First-principles data

DFT (LDA) run on PtNiGeSi (space group Pmn2_1) finished: a-axis length = 3.477 Å, b-axis lattice constant = 5.484 Å, unit-cell edge length c = 5.813 Å, calculated density = 10.62 g/cm³, mean nearest-neighbour distance = 2.383 Å, shortest Si–neighbor distance in the first coordination shell = 2.354 Å